{"formula": "In2AlGaSe6", "sg": "P1, triclinic", "xc": "DFT-HSE06", "remark": "doubtful: it includes the strain energy of another functional's geometry", "mixing enthalpy with respect to Cc InGaSe3 and Cc InAlSe3 [meV atom⁻¹]": 0.313}